Computed values

compound; space group; system; functional; remark; result
orthorhombic N₈Si₆Sr; Imm2; mobile electrons; r2SCAN + SOC; -; "thermopower at 900 K for a doping level of 1e+18 cm⁻³ -688 μV K⁻¹; thermopower at 900 K for a doping level of 1e+19 cm⁻³ -489 μV K⁻¹; thermopower at 900 K for a doping level of 1e+20 cm⁻³ -292 μV K⁻¹; thermopower at 900 K for a doping level of 1e+21 cm⁻³ -108 μV K⁻¹"
monoclinic B₅Ba₂LiO₁₀; P2₁/m; mobile electrons; r2SCAN + SOC; -; "thermopower at 900 K for a doping level of 1e+18 cm⁻³ -639 μV K⁻¹; thermopower at 900 K for a doping level of 1e+19 cm⁻³ -442 μV K⁻¹; thermopower at 900 K for a doping level of 1e+20 cm⁻³ -252 μV K⁻¹; thermopower at 900 K for a doping level of 1e+21 cm⁻³ -103 μV K⁻¹"
monoclinic AlBeHO₅Si; P2₁/c; holes in the valence band; r2SCAN + SOC; -; "thermopower at 900 K for a doping level of 1e+18 cm⁻³ 812 μV K⁻¹; thermopower at 900 K for a doping level of 1e+19 cm⁻³ 614 μV K⁻¹; thermopower at 900 K for a doping level of 1e+20 cm⁻³ 415 μV K⁻¹; thermopower at 900 K for a doping level of 1e+21 cm⁻³ 215 μV K⁻¹"
monoclinic Ba₆BiP₃; P2₁/m; holes in the valence band; HSE06 + SOC; -; "thermopower at 900 K for a doping level of 1e+18 cm⁻³ 279 μV K⁻¹; thermopower at 900 K for a doping level of 1e+19 cm⁻³ 408 μV K⁻¹; thermopower at 900 K for a doping level of 1e+20 cm⁻³ 224 μV K⁻¹; thermopower at 900 K for a doping level of 1e+21 cm⁻³ 26 μV K⁻¹"
orthorhombic Al₄La₂O₉; Pbam; holes in the valence band; r2SCAN + SOC; The holes are so heavy that they may hop rather than move in bands, which the calculation assumes; "thermopower at 900 K for a doping level of 1e+18 cm⁻³ 846 μV K⁻¹; thermopower at 900 K for a doping level of 1e+19 cm⁻³ 647 μV K⁻¹; thermopower at 900 K for a doping level of 1e+20 cm⁻³ 449 μV K⁻¹; thermopower at 900 K for a doping level of 1e+21 cm⁻³ 250 μV K⁻¹"
hexagonal Mg₂O₈Ti₃; P6₃mc; holes in the valence band; r2SCAN + SOC; The holes are so heavy that they may hop rather than move in bands, which the calculation assumes; "thermopower at 900 K for a doping level of 1e+18 cm⁻³ 900 μV K⁻¹; thermopower at 900 K for a doping level of 1e+19 cm⁻³ 702 μV K⁻¹; thermopower at 900 K for a doping level of 1e+20 cm⁻³ 503 μV K⁻¹; thermopower at 900 K for a doping level of 1e+21 cm⁻³ 304 μV K⁻¹"
Ba6OSe3S2; C2/m; electrons; HSE06 + SOC; -; "thermopower at 900 K for a doping level of 1e+18 cm⁻³ -639 μV K⁻¹; thermopower at 900 K for a doping level of 1e+19 cm⁻³ -442 μV K⁻¹; thermopower at 900 K for a doping level of 1e+20 cm⁻³ -250 μV K⁻¹; thermopower at 900 K for a doping level of 1e+21 cm⁻³ -89 μV K⁻¹"
Ca2NH; Fd-3m; holes; r2SCAN + SOC; The holes are so heavy that they may hop rather than move in bands, which the calculation assumes; "thermopower at 900 K for a doping level of 1e+18 cm⁻³ 903 μV K⁻¹; thermopower at 900 K for a doping level of 1e+19 cm⁻³ 705 μV K⁻¹; thermopower at 900 K for a doping level of 1e+20 cm⁻³ 507 μV K⁻¹; thermopower at 900 K for a doping level of 1e+21 cm⁻³ 311 μV K⁻¹"
cubic cesium potassium antimonide (CsK₂Sb); Fm-3m; holes in the valence band; r2SCAN + SOC; -; "thermopower at 900 K for a doping level of 1e+18 cm⁻³ 768 μV K⁻¹; thermopower at 900 K for a doping level of 1e+19 cm⁻³ 571 μV K⁻¹; thermopower at 900 K for a doping level of 1e+20 cm⁻³ 373 μV K⁻¹; thermopower at 900 K for a doping level of 1e+21 cm⁻³ 176 μV K⁻¹"
BaLaCuSeS2; Cmcm; holes; r2SCAN + SOC; -; "thermopower at 900 K for a doping level of 1e+18 cm⁻³ 766 μV K⁻¹; thermopower at 900 K for a doping level of 1e+19 cm⁻³ 569 μV K⁻¹; thermopower at 900 K for a doping level of 1e+20 cm⁻³ 373 μV K⁻¹; thermopower at 900 K for a doping level of 1e+21 cm⁻³ 192 μV K⁻¹"
tetragonal Al₂CaTe₄; P4/nbm; holes in the valence band; r2SCAN + SOC; -; "thermopower at 900 K for a doping level of 1e+18 cm⁻³ 681 μV K⁻¹; thermopower at 900 K for a doping level of 1e+19 cm⁻³ 483 μV K⁻¹; thermopower at 900 K for a doping level of 1e+20 cm⁻³ 288 μV K⁻¹; thermopower at 900 K for a doping level of 1e+21 cm⁻³ 118 μV K⁻¹"
paracostibite cobalt antimony sulfide; -; mobile electrons; r2SCAN + SOC; The undoped crystal's own electrons and holes change the coefficient by 10 μV/K or more up to 10¹⁸ per cm³ at 600 K and up to 10²⁰ at 900 K, and the second set's often at heavier doping and lower temperature too. Those values hang on the gap, and on giving electrons and holes the same relaxation time. r2SCAN usually makes a gap too narrow. HSE06 gives these bands a gap of 1.32 eV; "thermopower at 900 K for a doping level of 1e+18 cm⁻³ -68 μV K⁻¹; thermopower at 900 K for a doping level of 1e+19 cm⁻³ -207 μV K⁻¹; thermopower at 900 K for a doping level of 1e+20 cm⁻³ -372 μV K⁻¹; thermopower at 900 K for a doping level of 1e+21 cm⁻³ -204 μV K⁻¹"
Cu2CdGeTe2S2; C2; holes; r2SCAN + SOC; The undoped crystal's own electrons and holes change the coefficient by 10 μV/K or more up to 10¹⁸ per cm³ at 600 K and up to 10¹⁹ at 900 K, and the second set's often at heavier doping and lower temperature too. Those values, of which some even have their sign reversed, hang on the gap, and on giving electrons and holes the same relaxation time. r2SCAN usually makes a gap too narrow. HSE06 gives these bands a gap of 0.97 eV; "thermopower at 900 K for a doping level of 1e+18 cm⁻³ -116 μV K⁻¹; thermopower at 900 K for a doping level of 1e+19 cm⁻³ 219 μV K⁻¹; thermopower at 900 K for a doping level of 1e+20 cm⁻³ 303 μV K⁻¹; thermopower at 900 K for a doping level of 1e+21 cm⁻³ 155 μV K⁻¹"
monoclinic ordered LaGa₀.₅Al₀.₅O₃; C2/m; holes in the valence band; r2SCAN + SOC; -; "thermopower at 900 K for a doping level of 1e+18 cm⁻³ 872 μV K⁻¹; thermopower at 900 K for a doping level of 1e+19 cm⁻³ 674 μV K⁻¹; thermopower at 900 K for a doping level of 1e+20 cm⁻³ 475 μV K⁻¹; thermopower at 900 K for a doping level of 1e+21 cm⁻³ 278 μV K⁻¹"
orthorhombic Al₂O₅Si; Pnnm; holes in the valence band; HSE06 + SOC; -; "thermopower at 900 K for a doping level of 1e+18 cm⁻³ 816 μV K⁻¹; thermopower at 900 K for a doping level of 1e+19 cm⁻³ 618 μV K⁻¹; thermopower at 900 K for a doping level of 1e+20 cm⁻³ 420 μV K⁻¹; thermopower at 900 K for a doping level of 1e+21 cm⁻³ 224 μV K⁻¹"
HfZrO4; P21/c; electrons; r2SCAN + SOC; -; "thermopower at 900 K for a doping level of 1e+18 cm⁻³ -824 μV K⁻¹; thermopower at 900 K for a doping level of 1e+19 cm⁻³ -626 μV K⁻¹; thermopower at 900 K for a doping level of 1e+20 cm⁻³ -429 μV K⁻¹; thermopower at 900 K for a doping level of 1e+21 cm⁻³ -240 μV K⁻¹"
Bi2Se3; C2/m; electrons; HSE06 + SOC; -; "thermopower at 900 K for a doping level of 1e+18 cm⁻³ -227 μV K⁻¹; thermopower at 900 K for a doping level of 1e+19 cm⁻³ -305 μV K⁻¹; thermopower at 900 K for a doping level of 1e+20 cm⁻³ -154 μV K⁻¹"
cubic BaK₄O₁₂U₃; Im-3m; mobile electrons; r2SCAN + SOC; "The undoped crystal's own electrons and holes change the coefficient by 10 μV/K or more up to 10¹⁸ per cm³ at 900 K, and the second set's often at heavier doping and lower temperature too. Those values hang on the gap, and on giving electrons and holes the same relaxation time. r2SCAN usually makes a gap too narrow; The electrons are so heavy that they may hop rather than move in bands, which the calculation assumes"; "thermopower at 900 K for a doping level of 1e+18 cm⁻³ -833 μV K⁻¹; thermopower at 900 K for a doping level of 1e+19 cm⁻³ -703 μV K⁻¹; thermopower at 900 K for a doping level of 1e+20 cm⁻³ -506 μV K⁻¹; thermopower at 900 K for a doping level of 1e+21 cm⁻³ -310 μV K⁻¹"
rhombohedral In₂O₆ScY; R3; holes in the valence band; HSE06 + SOC; -; "thermopower at 900 K for a doping level of 1e+18 cm⁻³ 896 μV K⁻¹; thermopower at 900 K for a doping level of 1e+19 cm⁻³ 698 μV K⁻¹; thermopower at 900 K for a doping level of 1e+20 cm⁻³ 499 μV K⁻¹; thermopower at 900 K for a doping level of 1e+21 cm⁻³ 301 μV K⁻¹"
rhombohedral F₆IrSc; R-3; holes in the valence band; HSE06 + SOC; The holes are so heavy that they may hop rather than move in bands, which the calculation assumes; "thermopower at 900 K for a doping level of 1e+18 cm⁻³ 837 μV K⁻¹; thermopower at 900 K for a doping level of 1e+19 cm⁻³ 639 μV K⁻¹; thermopower at 900 K for a doping level of 1e+20 cm⁻³ 440 μV K⁻¹; thermopower at 900 K for a doping level of 1e+21 cm⁻³ 239 μV K⁻¹"
trigonal GeHgS; P3m1; holes in the valence band; HSE06 + SOC; -; "thermopower at 900 K for a doping level of 1e+18 cm⁻³ 377 μV K⁻¹; thermopower at 900 K for a doping level of 1e+19 cm⁻³ 540 μV K⁻¹; thermopower at 900 K for a doping level of 1e+20 cm⁻³ 349 μV K⁻¹; thermopower at 900 K for a doping level of 1e+21 cm⁻³ 161 μV K⁻¹"
tetragonal ordered ZnTe₀.₂₅Se₀.₅S₀.₂₅; I-42m; mobile electrons; r2SCAN + SOC; -; "thermopower at 900 K for a doping level of 1e+18 cm⁻³ -389 μV K⁻¹; thermopower at 900 K for a doping level of 1e+19 cm⁻³ -202 μV K⁻¹; thermopower at 900 K for a doping level of 1e+20 cm⁻³ -71 μV K⁻¹"
monoclinic strontium dialuminate (SrAl₄O₇); C2/c; mobile electrons; HSE06 + SOC; -; "thermopower at 900 K for a doping level of 1e+18 cm⁻³ -529 μV K⁻¹; thermopower at 900 K for a doping level of 1e+19 cm⁻³ -332 μV K⁻¹; thermopower at 900 K for a doping level of 1e+20 cm⁻³ -151 μV K⁻¹"
cubic zinc indium sulfide; -; mobile electrons; r2SCAN + SOC; -; "thermopower at 900 K for a doping level of 1e+18 cm⁻³ -507 μV K⁻¹; thermopower at 900 K for a doping level of 1e+19 cm⁻³ -324 μV K⁻¹; thermopower at 900 K for a doping level of 1e+20 cm⁻³ -197 μV K⁻¹"